Calculated properties

| Formula | Case | Method | Remark | Pt 4f7/2 core-level binding energy (CLBE, Fermi-level reference, aligned to one measured peak) [eV] | Pt 4f7/2 binding energy shift relative to the substrate peak [eV] | Initial-state contribution to the Pt 4f7/2 core-level shift relative to the substrate peak [eV] | Final-state (screening) contribution to the Pt 4f7/2 binding energy shift from the substrate line [eV] |
|---|---|---|---|---|---|---|---|
| clean (111) surface of platinum | surface Pt atom (bonded to H and 9 Pt; 0.1 Å above the adsorbate-free surface's top heavy atom; one of 2 alike) beside reacted dicobalt hexacarbonyl tert-butylacetylene (split into C12H9Co2O6 (on Pt) and H (on Pt)), coverage 0.94 per nm² | r²SCAN ΔSCF on r²SCAN+rVV10 geometries | its lab check passed, but had no case like this; other products may be lower | 70.92 | -0.15 | -0.35 | 0.20 |